* InGaZnO4 (R3m) with Ta on 6.25% of the In sites (7.7×10²⁰ cm⁻³), crystal with Ga and Zn in separate layers, periodic array of neutral dopants, at the undoped r2SCAN lattice, no spin-orbit coupling: TASK on r²SCAN geometries (remark: not checked against measurements) dopant scattering potential for electrons (rms matrix element times cell volume, between states 0.60 Å⁻¹ apart and 1.09 eV from the band edge) 27 eV Å³